DFT results

With HSE06 on r2SCAN geometries, we obtain for the 24 Ga atoms in amorphous InGaZnO4 generated with a cooling rate of 3 K/ps (pristine structure from quench run 3) (remark: such values missed their lab check; a learned potential made the glass) an overall mean magnitude of the ⁷¹Ga NMR quadrupolar coupling C_Q of 15.4 MHz, a mean absolute value of C_Q (eQV_zz/h) for ⁷¹Ga in the 15 GaO4 units of 15.8 MHz and a mean absolute value of C_Q (eQV_zz/h) for ⁷¹Ga in the 9 GaO5 units of 14.8 MHz.